Computed values

With DFT-r2SCAN, we obtain for Ca2Ga(CN2)2N (Pmn2_1, no. 31) a formation energy of -0.84 eV/atom.
With DFT-r2SCAN, we obtain for MgBe2(CN2)3 (P-3c1) a computed least direct gap of 4.67 eV.
Calculations on BaAu3GaS4 (P-1) with DFT-r2SCAN yield a net magnetic moment of 0.00 μB/atom.
With r2SCAN+U+rVV10, we obtain for GeW2O7 (P-1, no. 2) a formation energy of -2.01 eV/atom.